We ran HSE12s on NpCo2Ge2 (I4/mmm) and found that its mean density of states in a window of roughly ±0.2 eV centred on EF is 0.500 states/eV per atom, its spin polarisation near the Fermi level is 68.67 % and its maximum local spin moment is 3.318 μB. We ran SCAN+rVV10 on Nb2Mn (P-3m1) and found that its mean density of states in a window of roughly ±0.2 eV centred on EF is 0.729 states/eV per atom. We ran r²SCAN on TaFe3 (Pm-3m) and found that its mean density of states in a window of roughly ±0.2 eV centred on EF is 0.929 states/eV per atom, its ⟨vF⟩ is 2.198 10⁵ m/s, its spin polarisation near the Fermi level is -95.70 % and its maximum local spin moment is 2.036 μB. When Mn3Ga2Si (Cmmm) (on the lattice of Mn3Al2Si) is calculated with OFR2, the mean density of states in a window of roughly ±0.2 eV centred on EF is 0.474 states/eV per atom, the spin polarisation near the Fermi level is -29.67 % and the maximum local spin moment is 2.490 μB. We ran r²SCAN on V4WC4P (R-3m) and found that its mean density of states in a window of roughly ±0.2 eV centred on EF is 0.704 states/eV per atom, its Voigt–Reuss–Hill shear modulus is 123.0 GPa, its polycrystalline Young's modulus (Hill) is 321.1 GPa, its elastic stiffness constant C11 is 451.1 GPa, its elastic stiffness constant C12 is 146.4 GPa and its elastic stiffness constant C13 is 208.7 GPa. We ran revTPSS on CuGeAsSe (R3m) and found that its mean density of states in a window of roughly ±0.2 eV centred on EF is 0.158 states/eV per atom and its ⟨vF⟩ is 4.151 10⁵ m/s. We ran r²SCAN on Ba2PdNiSb2 (P-6m2) (-1.2% biaxial strain parallel to (0001)) and found that its mean density of states in a window of roughly ±0.2 eV centred on EF is 0.642 states/eV per atom, its spin polarisation near the Fermi level is -37.39 %, its maximum local spin moment is 0.342 μB, its elastic strain energy is 3.917 meV atom⁻¹ and its direction-averaged in-plane stress σip (positive for tension) is -1.738 GPa. When Sn (Fm-3m) is calculated with GGA-PBEsol, the mean density of states in a window of roughly ±0.2 eV centred on EF is 0.526 states/eV per atom and the ⟨vF⟩ is 15.11 10⁵ m/s. We ran GGA-PBEsol on FeNi (Pm-3m) (lattice fixed to that of FePd) and found that its mean density of states in a window of roughly ±0.2 eV centred on EF is 1.822 states/eV per atom, its ⟨vF⟩ is 2.437 10⁵ m/s, its spin polarisation near the Fermi level is -80.46 % and its maximum local spin moment is 2.987 μB. Experimentally, unstrained Fe0.5Ni0.5 (alloy, Fm-3m) has an ordered moment of 2.54 μB (single crystal, for Fe, 300 K, disordered, neutron scattering). We ran DFT-LDA on Fe2Co2Ga (R-3m) and found that its mean density of states in a window of roughly ±0.2 eV centred on EF is 0.605 states/eV per atom, its spin polarisation near the Fermi level is -23.43 %, its Voigt–Reuss–Hill shear modulus is 95.48 GPa, its polycrystalline Young's modulus (Hill) is 251.6 GPa, its elastic stiffness constant C11 is 420.2 GPa and its elastic stiffness constant C12 is 163.2 GPa. We ran r²SCAN on MnFe5CoNi (Immm) (-3% biaxial strain parallel to (001)) and found that its mean density of states in a window of roughly ±0.2 eV centred on EF is 0.594 states/eV per atom, its spin polarisation near the Fermi level is -43.91 % and its maximum local spin moment is 2.790 μB. We ran HSE on LaCoPtSi2 (P4/nmm) (moments aligned ferromagnetically) and found that its mean density of states in a window of roughly ±0.2 eV centred on EF is 0.395 states/eV per atom, its spin polarisation near the Fermi level is -1.52 % and its maximum local spin moment is 1.045 μB. When Ta2Mo4C3 (C2/m) is calculated with DFT-LDA, the mean density of states in a window of roughly ±0.2 eV centred on EF is 0.447 states/eV per atom. We ran GGA-PBEsol on NdAlSi2 (P-3m1) and found that its mean density of states in a window of roughly ±0.2 eV centred on EF is 1.601 states/eV per atom, its spin polarisation near the Fermi level is 81.37 % and its maximum local spin moment is 3.201 μB. When TaW7 (I4/mmm) is calculated with HISS+SOC, the mean density of states in a window of roughly ±0.2 eV centred on EF is 0.196 states/eV per atom. We ran mBEEF on PdAuSb2 (P-3m1) (at a pressure of 1 GPa) and found that its mean density of states in a window of roughly ±0.2 eV centred on EF is 0.389 states/eV per atom and its ⟨vF⟩ is 8.028 10⁵ m/s.